{"compound": "Nb₉Mn₄Ge", "space_group": "I4/mcm", "method": "r2SCAN", "principal EFG component Vzz at the Ge site [×10²¹ V/m²]": 12.6, "EFG asymmetry parameter η at the Ge site": 0.00, "magnitude of the Ge quadrupole coupling constant [MHz]": 59.7, "highest nuclear quadrupole resonance frequency of germanium [MHz]": 9.95}
{"compound": "LaScZn", "space_group": "P4/nmm", "method": "r2SCAN", "principal EFG component Vzz at the La site [×10²¹ V/m²]": 2.92, "EFG asymmetry parameter η at the La site": 0.00, "magnitude of the La quadrupole coupling constant [MHz]": 14.6, "highest nuclear quadrupole resonance frequency of lanthanum [MHz]": 3.12, "principal EFG component Vzz at the Sc site [×10²¹ V/m²]": 1.28, "EFG asymmetry parameter η at the Sc site": 0.00}